According to r2SCAN meta-GGA, trigonal Pd<sub>2</sub>CuAu (P3m1, no. 156) has a basal-plane resistivity scaling figure of merit (ρ<sub>0λ</sub>) of 7.484 10⁻¹⁶ Ω m² and a ρλ along the c-axis of 15.73 10⁻¹⁶ Ω m². According to DFT (PBEsol), hexagonal Ti (titanium) (P6/mmm, no. 191) has a basal-plane resistivity scaling figure of merit (ρ<sub>0λ</sub>) of 13.04 10⁻¹⁶ Ω m², a ρλ along the c-axis of 14.26 10⁻¹⁶ Ω m² and an E − E<sub>hcp</sub> of -13.83 meV atom⁻¹. According to WC, fcc silver (under biaxial strain of -2% in the (001) plane) has a basal-plane resistivity scaling figure of merit (ρ<sub>0λ</sub>) of 8.441 10⁻¹⁶ Ω m², a ρλ along the c-axis of 8.379 10⁻¹⁶ Ω m² and an average of the two in-plane principal stresses (tension taken as positive) of -1.618 GPa. According to DFT (PBEsol), hexagonal TiW<sub>2</sub>CN<sub>2</sub> (P-6m2, no. 187) has a basal-plane resistivity scaling figure of merit (ρ<sub>0λ</sub>) of 18.72 10⁻¹⁶ Ω m², a ρλ along the c-axis of 104.0 10⁻¹⁶ Ω m², a Poisson's ratio (Voigt–Reuss–Hill average) of 0.204, a longitudinal wave velocity of the polycrystalline aggregate of 7.547 km/s, a transverse elastic wave velocity in the polycrystal of 4.601 km/s and a Θ<sub>D</sub> (elastic) of 704.1 K. According to DFT (PBE), gamma-titanium aluminide (under biaxial strain of +1.5% in the (001) plane) has a basal-plane resistivity scaling figure of merit (ρ<sub>0λ</sub>) of 8.418 10⁻¹⁶ Ω m², a ρλ along the c-axis of 10.61 10⁻¹⁶ Ω m², a ΔE vs. the undeformed cell of 3.955 meV atom⁻¹ and an average of the two in-plane principal stresses (tension taken as positive) of 2.415 GPa. According to DFT (PBEsol), tetragonal TaRe (P4/nmm, no. 129) has a basal-plane resistivity scaling figure of merit (ρ<sub>0λ</sub>) of 9.217 10⁻¹⁶ Ω m² and a ρλ along the c-axis of 13.55 10⁻¹⁶ Ω m². According to r2SCAN meta-GGA, NbAl (I41/amd) has a basal-plane resistivity scaling figure of merit (ρ<sub>0λ</sub>) of 18.00 10⁻¹⁶ Ω m² and a ρλ along the c-axis of 8.315 10⁻¹⁶ Ω m². According to r2SCAN meta-GGA, hcp K (P63/mmc) has a basal-plane resistivity scaling figure of merit (ρ<sub>0λ</sub>) of 22.89 10⁻¹⁶ Ω m² and a ρλ along the c-axis of 22.91 10⁻¹⁶ Ω m². At the DFT (PBEsol) level, fcc copper (under biaxial strain of +0.8% in the (001) plane) shows a basal-plane resistivity scaling figure of merit (ρ<sub>0λ</sub>) of 6.520 10⁻¹⁶ Ω m², a ρλ along the c-axis of 6.579 10⁻¹⁶ Ω m², a ΔE vs. the undeformed cell of 0.380 meV atom⁻¹ and an average of the two in-plane principal stresses (tension taken as positive) of 0.794 GPa. According to DFT (PBEsol), trigonal PtNiAl<sub>3</sub> (P3m1, no. 156) has a basal-plane resistivity scaling figure of merit (ρ<sub>0λ</sub>) of 13.42 10⁻¹⁶ Ω m², a ρλ along the c-axis of 23.64 10⁻¹⁶ Ω m², a Poisson's ratio (Voigt–Reuss–Hill average) of 0.272, a longitudinal wave velocity of the polycrystalline aggregate of 5.871 km/s, a transverse elastic wave velocity in the polycrystal of 3.288 km/s and a Θ<sub>D</sub> (elastic) of 444.4 K. At the r2SCAN meta-GGA level, B1 niobium carbide (under biaxial strain of +1% in the (001) plane) shows a basal-plane resistivity scaling figure of merit (ρ<sub>0λ</sub>) of 7.226 10⁻¹⁶ Ω m², a ρλ along the c-axis of 7.241 10⁻¹⁶ Ω m², a ΔE vs. the undeformed cell of 5.157 meV atom⁻¹ and an average of the two in-plane principal stresses (tension taken as positive) of 7.174 GPa. At the r2SCAN meta-GGA level, AgCuTi2 (P3m1) shows a basal-plane resistivity scaling figure of merit (ρ<sub>0λ</sub>) of 24.85 10⁻¹⁶ Ω m² and a ρλ along the c-axis of 28.91 10⁻¹⁶ Ω m². According to DFT (PBEsol), W3Nb2 (I4/mmm) has a basal-plane resistivity scaling figure of merit (ρ<sub>0λ</sub>) of 7.397 10⁻¹⁶ Ω m², a ρλ along the c-axis of 9.406 10⁻¹⁶ Ω m², a Poisson's ratio (Voigt–Reuss–Hill average) of 0.321, a longitudinal wave velocity of the polycrystalline aggregate of 5.182 km/s, a transverse elastic wave velocity in the polycrystal of 2.663 km/s and a Θ<sub>D</sub> (elastic) of 350.2 K. According to r2SCAN meta-GGA, tetragonal Ti<sub>2</sub>CuAl (I4/mmm, no. 139) has a basal-plane resistivity scaling figure of merit (ρ<sub>0λ</sub>) of 6.419 10⁻¹⁶ Ω m² and a ρλ along the c-axis of 10.14 10⁻¹⁶ Ω m². At the DFT (PBEsol) level, NiAs-type SnCu (under biaxial strain of +1.2% in the (0001) plane) shows a basal-plane resistivity scaling figure of merit (ρ<sub>0λ</sub>) of 8.494 10⁻¹⁶ Ω m², a ρλ along the c-axis of 10.28 10⁻¹⁶ Ω m², a ΔE vs. the undeformed cell of 3.108 meV atom⁻¹ and an average of the two in-plane principal stresses (tension taken as positive) of 2.274 GPa. According to DFT (PBEsol), fcc lanthanum (under biaxial strain of -1% in the (001) plane) has a basal-plane resistivity scaling figure of merit (ρ<sub>0λ</sub>) of 6.773 10⁻¹⁶ Ω m², a ρλ along the c-axis of 6.821 10⁻¹⁶ Ω m², a ΔE vs. the undeformed cell of 1.103 meV atom⁻¹ and an average of the two in-plane principal stresses (tension taken as positive) of -0.626 GPa. According to r2SCAN meta-GGA, trigonal WMoBSi (P3m1, no. 156) (lattice parameters set to WMoCSi values) has a basal-plane resistivity scaling figure of merit (ρ<sub>0λ</sub>) of 10.06 10⁻¹⁶ Ω m² and a ρλ along the c-axis of 5.918 10⁻¹⁶ Ω m². At the DFT (PBEsol) level, fcc palladium (under biaxial strain of +0.75% in the (001) plane) shows a basal-plane resistivity scaling figure of merit (ρ<sub>0λ</sub>) of 4.011 10⁻¹⁶ Ω m², a ρλ along the c-axis of 4.005 10⁻¹⁶ Ω m², a ΔE vs. the undeformed cell of 0.672 meV atom⁻¹ and an average of the two in-plane principal stresses (tension taken as positive) of 0.945 GPa. According to r2SCAN+D3(BJ)-ATM, TaSiN2 (P3m1) has a basal-plane resistivity scaling figure of merit (ρ<sub>0λ</sub>) of 8.807 10⁻¹⁶ Ω m² and a ρλ along the c-axis of 50.03 10⁻¹⁶ Ω m². At the DFT (PBE) level, epsilon-titanium hydride (I4/mmm, no. 139) (at p = 7.5 GPa) shows a basal-plane resistivity scaling figure of merit (ρ<sub>0λ</sub>) of 16.01 10⁻¹⁶ Ω m² and a ρλ along the c-axis of 14.03 10⁻¹⁶ Ω m². At the r2SCAN meta-GGA level, face-centered cubic platinum ((001)-plane biaxial strain: +3%, cell clamped out of plane) shows a basal-plane resistivity scaling figure of merit (ρ<sub>0λ</sub>) of 3.850 10⁻¹⁶ Ω m², a ρλ along the c-axis of 3.761 10⁻¹⁶ Ω m², a ΔE vs. the undeformed cell of 43.94 meV atom⁻¹ and an average of the two in-plane principal stresses (tension taken as positive) of 14.13 GPa. According to PBE+D4, tetragonal In (indium) (I4/mmm, no. 139) has a basal-plane resistivity scaling figure of merit (ρ<sub>0λ</sub>) of 6.833 10⁻¹⁶ Ω m² and a ρλ along the c-axis of 7.710 10⁻¹⁶ Ω m². According to DFT (PBEsol), tetragonal Ta<sub>3</sub>Ru<sub>2</sub>Ga (P4/mmm, no. 123) has a basal-plane resistivity scaling figure of merit (ρ<sub>0λ</sub>) of 9.586 10⁻¹⁶ Ω m², a ρλ along the c-axis of 24.95 10⁻¹⁶ Ω m², a Poisson's ratio (Voigt–Reuss–Hill average) of 0.340, a longitudinal wave velocity of the polycrystalline aggregate of 4.644 km/s, a transverse elastic wave velocity in the polycrystal of 2.289 km/s and a Θ<sub>D</sub> (elastic) of 304.6 K. According to r2SCAN meta-GGA, fluorite-type PtSn<sub>2</sub> (uniaxially strained by +3% along [111]) has a basal-plane resistivity scaling figure of merit (ρ<sub>0λ</sub>) of 14.69 10⁻¹⁶ Ω m², a ρλ along the c-axis of 13.77 10⁻¹⁶ Ω m², a ΔE vs. the undeformed cell of 3.858 meV atom⁻¹ and a tension-positive uniaxial stress of 2.005 GPa. According to r2SCAN meta-GGA, AuCu I has a basal-plane resistivity scaling figure of merit (ρ<sub>0λ</sub>) of 7.507 10⁻¹⁶ Ω m² and a ρλ along the c-axis of 8.888 10⁻¹⁶ Ω m². At the DFT (PBEsol) level, TiAgAl2 (P3m1) shows a basal-plane resistivity scaling figure of merit (ρ<sub>0λ</sub>) of 10.18 10⁻¹⁶ Ω m² and a ρλ along the c-axis of 14.67 10⁻¹⁶ Ω m². At the r2SCAN meta-GGA level, tetragonal TiTaW<sub>2</sub> (P4mm, no. 99) shows a basal-plane resistivity scaling figure of merit (ρ<sub>0λ</sub>) of 5.386 10⁻¹⁶ Ω m² and a ρλ along the c-axis of 8.492 10⁻¹⁶ Ω m². At the r2SCAN meta-GGA level, rhombohedral Y<sub>2</sub>C (diyttrium carbide) (R-3m, no. 166) (under biaxial strain of -3% in the (0001) plane) shows a basal-plane resistivity scaling figure of merit (ρ<sub>0λ</sub>) of 14.83 10⁻¹⁶ Ω m², a ρλ along the c-axis of 36.88 10⁻¹⁶ Ω m², a ΔE vs. the undeformed cell of 25.63 meV atom⁻¹ and an average of the two in-plane principal stresses (tension taken as positive) of -6.278 GPa. At the r2SCAN meta-GGA level, NbTa2C3 (P-3m1) shows a basal-plane resistivity scaling figure of merit (ρ<sub>0λ</sub>) of 7.382 10⁻¹⁶ Ω m², a ρλ along the c-axis of 7.956 10⁻¹⁶ Ω m², a Poisson's ratio (Voigt–Reuss–Hill average) of 0.222, a longitudinal wave velocity of the polycrystalline aggregate of 7.190 km/s, a transverse elastic wave velocity in the polycrystal of 4.299 km/s and a Θ<sub>D</sub> (elastic) of 633.9 K. At the DFT (PBEsol) level, AlB2-type yttrium diboride shows a basal-plane resistivity scaling figure of merit (ρ<sub>0λ</sub>) of 10.17 10⁻¹⁶ Ω m² and a ρλ along the c-axis of 14.19 10⁻¹⁶ Ω m². According to DFT (PBE), fluorite-type nickel disilicide (uniaxial [001] strain of -2.25%, laterally clamped) has a basal-plane resistivity scaling figure of merit (ρ<sub>0λ</sub>) of 12.53 10⁻¹⁶ Ω m², a ρλ along the c-axis of 13.56 10⁻¹⁶ Ω m², a ΔE vs. the undeformed cell of 3.759 meV atom⁻¹ and a tension-positive uniaxial stress of -4.053 GPa. According to DFT (PBEsol), tetragonal TaRu<sub>2</sub>Al (P4/mmm, no. 123) has a basal-plane resistivity scaling figure of merit (ρ<sub>0λ</sub>) of 55.13 10⁻¹⁶ Ω m², a ρλ along the c-axis of 25.12 10⁻¹⁶ Ω m², a Poisson's ratio (Voigt–Reuss–Hill average) of 0.274, a longitudinal wave velocity of the polycrystalline aggregate of 6.080 km/s, a transverse elastic wave velocity in the polycrystal of 3.390 km/s and a Θ<sub>D</sub> (elastic) of 462.6 K.